compound, space group, case, method, remark, result
ordered Mg0.75Zn0.25Te, P-43m, "Ag-on-Mg substitution (Ag_{Mg}), 1 out of 12", DFT (PBE), -, calculated widest gap near the Fermi level 1.525 eV; calculated gap between filled and empty levels 0.000 eV
Sn3Cu2AuNi6, P-3m1, -, DFT (PBE), doubtful: it includes the strain energy of another functional's geometry, formation energy -0.11 eV/atom
molybdenum phosphide(11-20) slab, P-6m2, thickness t = 8.0 Å, DFT (PBEsol), -, work function 4.59 eV
In5N2P3(11-20) slab, R3m, thickness t = 3.9 Å, MACE-MPA-0 (machine-learned potential), -, surface energy 0.41 J/m2
TiGeSb, -, "(100) surface slab, thickness ≈ 7 Å, Bi substituted for the outermost Sb", DFT (PBE), -, density of states within about 0.2 eV of the Fermi level 0.786 states/eV per atom
Mo2W2S7Se, P3m1, "neutral missing Mo atom (V_{Mo}) (site 1 of 2), 36-atom supercell, elemental reference states", PET-OMat-S+D3(BJ) (machine-learned potential), -, formation energy 6.37 eV
ordered W0.5Mo0.5(010) slab, Cmmm, thickness t = 11.3 Å, DFT (PBE), -, mean distance to the nearest neighbour 2.689 Å; distance between the film's outermost nuclei 8.827 Å; shortest distance between two atoms 2.675 Å
ordered Al0.25Ga0.75P, P-43m, -, DFT (PBE), -, volume 20.9 Å³/atom
AlInYN3, P3m1, "Ti-on-Al substitution (Ti_{Al}), 1 out of 9", DFT (r2SCAN), doubtful, net spin moment of the cell 1 μB; largest spin moment on one atom 0.563 μB
ordered SnS1.5Se0.5, P3m1, "P-on-S substitution (P_{S}) (site 3 of 3), 1 out of 12", PET-OMat-S+D3(BJ) (machine-learned potential), -, substitution energy 1.87 eV
ordered AgCl0.5Br0.5, R-3m, "Pb-on-Ag substitution (Pb_{Ag}), 1 out of 14", DFT (PBEsol), -, lattice constant a 3.989 Å; lattice constant c 19.36 Å; mean distance from the doped site to its 6 nearest neighbours 2.954 Å; change in volume per atom 3.445 %
La2Al2I, P63/mmc, "neutral La vacancy, 30-atom cell", DFT (r2SCAN), -, mean outward shift of the defect site's first shell of neighbours 0.018 Å; largest shift of a host atom 0.086 Å